DFT-HSE06 predicts that the (11-20) Mn2AuN surface (space group R-3m) (film 4.3 angstroms in thickness) (remark: doubtful) has a work function of 4.01 eV. PET-OMat-S (machine-learned potential) gives HfNiSi2 (space group P4/nmm) a lowest optical phonon at the zone centre (negative if imaginary) of 104.4 cm⁻¹. optB86b-vdW gives W3Pt (space group Pm-3n) a density of states within about 0.4 eV of the Fermi level of 0.884 states/eV per atom. GW (G0W0@r2SCAN) gives an iodine-for-chlorine substitution (I_Cl) (2-fold site) in WCl3Br (space group C2/m) (doped with 2.78% iodine) a calculated widest gap near the Fermi level of 1.298 eV and a calculated gap between filled and empty levels of 1.298 eV. DFT (LDA) predicts that a neutral potassium self-interstitial (K_i) in K2Na2SSe (space group P4mm) (24 atoms per supercell, pure elements as reference) (remark: doubtful: it includes the strain energy of another functional's geometry) has a defect formation energy of 1.20 eV. DFT-HSE06 gives PdPtGe (space group P6_3mc) a density of states within about 0.4 eV of the Fermi level of 0.256 states/eV per atom. DFT-HSE06 gives the (100) Rh2Sb surface (space group Pnma) (film 8.5 angstroms in thickness) (remark: doubtful: it includes the strain energy of another functional's geometry) a surface energy of 1.38 J/m2. DFT-r2SCAN predicts that the (110) CsYHgSe3 surface (space group Cmcm) (film 12.2 angstroms in thickness) has an electron affinity of 3.03 eV. DD-RSH-CAM gives neutral sodium on the potassium site (Na_K) (6-fold site) in K3NaP2O6F2 (space group P-3m1) (42 atoms/cell) a calculated widest gap near the Fermi level of 9.822 eV and a calculated gap between filled and empty levels of 9.822 eV. DFT-HSE06 predicts that neutral iridium on the zinc site (Ir_Zn) (next to 4 Ir and 8 Zn) in IrAu2Zn5 (space group C2/m) (32 atoms per supercell, pure elements as reference) (remark: doubtful: it includes the strain energy of another functional's geometry) has a defect formation energy of -0.41 eV. DFT (LDA) gives a neutral H interstitial in CaZn (space group Cmcm) (24-atom cell) a density of states within about 0.4 eV of the Fermi level of 0.741 states/eV per atom. mBEEF gives Ca4SnP (space group P4/mmm) a density of states within about 0.2 eV of the Fermi level of 0.387 states/eV per atom. optB88-vdW gives a niobium-for-titanium substitution (Nb_Ti) in TiWSi (space group Pnma) (on 1 of 8 sublattice sites) (remark: doubtful: it includes the strain energy of another functional's geometry) a substitution energy of 0.45 eV. DFT-r2SCAN predicts that a gadolinium-for-indium substitution (Gd_In) in chalcopyrite copper indium diselenide (space group I-42d) (on 1 of 8 sublattice sites) has a net spin moment of the cell of 7 μB and a largest spin moment on one atom of 6.804 μB. DFT-HSE06 predicts that thallium hexafluoroantimonate (space group C2/m) has a calculated smallest direct gap of 5.629 eV. DFT-r2SCAN gives the neutral carbon interstitial (C_i) in RuRhPt6 (space group P4/mmm) (32 atoms per supercell, pure elements as reference) (remark: doubtful) a defect formation energy of 1.64 eV. PET-OMat-S (machine-learned potential) predicts that BaSrCdAs2 (space group Cmc2_1) has a bulk modulus of 36 GPa. DFT-r2SCAN gives a germanium-for-bismuth substitution (Ge_Bi) (site 2 of 2) in LaY5Bi6 (space group C2/m) (on 1 of 18 sublattice sites) a density of states within about 0.4 eV of the Fermi level of 0.161 states/eV per atom. DFT-HSE06 predicts that a phosphorus-for-nitrogen substitution (P_N) in Mg2NF (space group I4_1/amd) (on 1 of 10 sublattice sites) has a calculated widest gap near the Fermi level of 3.252 eV and a calculated gap between filled and empty levels of 3.252 eV. HSE03 gives the (11-20) surface of PdNiIn2Bi (space group P3m1) (6.7 Å film) a work function of 4.20 eV. DFT-HSE06 gives the (010) Cu2CdGeSSe3 surface (space group Cm) (film 12.0 angstroms in thickness) an electron affinity of 4.38 eV. DFT-PBEsol gives the (101) surface of CaNi4Sb2 (space group I4/mcm) (13.5 Å film) a density of states within about 0.2 eV of the Fermi level of 0.731 states/eV per atom. vdW-DF3-opt1 gives Ti8C2N3 (space group C2/m) (remark: doubtful: it includes the strain energy of another functional's geometry) an energy of formation of -1.37 eV/atom. DFT-PBEsol predicts that Sc5SiS5 (space group C2/m) has a density of states within about 0.4 eV of the Fermi level of 0.212 states/eV per atom.